Calculated properties

At the r2SCAN+rVV10 level, the neutral N vacancy (site 2 of 3) in Al2B4N5As [R3, rhombohedral] (supercell size: 48 atoms) shows a total spin magnetic moment of the cell of 1 μB and a max. atomic spin moment m_s of 0.118 μB.
According to DD-r2SCANH, Cd substituting for Tl (6-fold site) in Nb2Tl5S4Cl9 [Immm] (1 in 10) (remark: doubtful) has a total spin magnetic moment of the cell of 1 μB.
According to r2SCAN+D3(BJ), a neutral V-on-Pt antisite (site 5 of 5) in TaVPt14 [P4/mmm] (32-atom cell) (remark: doubtful) has a total spin magnetic moment of the cell of 2.357 μB.
According to GAM, an Ag-for-Cu substitution (5-fold site) in mcbirneyite (Cu3V2O8) (1/6 substitution) has a total spin magnetic moment of the cell of 3.998 μB and a max. atomic spin moment m_s of 0.542 μB.
At the PBEsol level, Pb substituting for Al in CsAlSe2 [Ama2] (1 in 8) shows a total spin magnetic moment of the cell of 1 μB and a max. atomic spin moment m_s of 0.193 μB.
According to PBEsol, the neutral Mg vacancy in RbMg4P2As [P4/mmm, tetragonal] (supercell size: 32 atoms) (remark: doubtful: the moment doesn't fit the electron count, so bands are partly filled on this k-mesh) has a total spin magnetic moment of the cell of 0.688 μB and a max. atomic spin moment m_s of 0.142 μB.
At the HSE06 level, an In-for-Cd substitution (next to 4 Te) in Cd2Zn3S2Te3 [Cm, monoclinic] (1/6 substitution) (remark: doubtful) shows a total spin magnetic moment of the cell of 0.500 μB and a max. atomic spin moment m_s of 0.107 μB.
At the PBEsol level, As substituting for Te (next to 4 Hg) in Mg3Hg2ZnTe6 [P3m1] (1 in 18) (remark: doubtful: the moment doesn't fit the electron count, so bands are partly filled on this k-mesh) shows a total spin magnetic moment of the cell of 0.508 μB and a max. atomic spin moment m_s of 0.047 μB.
According to LDA, an In-for-Sn substitution in chalcopyrite CdSnAs2 [I-42d, tetragonal] (1/8 substitution) (remark: doubtful) has a total spin magnetic moment of the cell of 0.179 μB and a max. atomic spin moment m_s of 0.023 μB.
According to Hartree-Fock, Cd substituting for Sc in thortveitite-type Sc2Ge2O7 [C2/m] (1 in 6) has a total spin magnetic moment of the cell of 1 μB and a max. atomic spin moment m_s of 0.500 μB.
According to r2SCAN+D3(BJ)-ATM, a H-for-O substitution in CaZrTeO6 [P312, trigonal] (1/18 substitution) has a total spin magnetic moment of the cell of 1 μB and a max. atomic spin moment m_s of 0.145 μB.
At the PBEsol level, a Sr-for-K substitution (site 2 of 2) in K2InBiCl6 [R3, rhombohedral] (1/8 substitution) (remark: doubtful) shows a total spin magnetic moment of the cell of 0.249 μB and a max. atomic spin moment m_s of 0.058 μB.
According to r2SCAN+D3(BJ), the neutral Al vacancy (site 1 of 3) in ScGa4Al3N8 [Cm, monoclinic] (supercell size: 32 atoms) (remark: doubtful: the cell, or its vacuum, may be too small for this result) has a total spin magnetic moment of the cell of 1 μB and a max. atomic spin moment m_s of 0.310 μB.
According to rMS-RPBEl, the neutral Cs vacancy in Cs2Cu3SnF12 [R-3m, rhombohedral] (supercell size: 36 atoms) (remark: not the ground state; doubtful: the moment doesn't fit the electron count, so bands are partly filled on this k-mesh) has a total spin magnetic moment of the cell of 6.556 μB and a max. atomic spin moment m_s of 0.842 μB.
According to r2SCAN+rVV10, a Pd-for-Si substitution in beta-cristobalite SiO2 [I-42d, tetragonal] (1/16 substitution) has a total spin magnetic moment of the cell of 2 μB and a max. atomic spin moment m_s of 0.834 μB.
At the r2SCAN+rVV10 level, a neutral F interstitial in HgMnF6 [R-3] (32-atom cell) shows a total spin magnetic moment of the cell of 13 μB and a max. atomic spin moment m_s of 2.556 μB.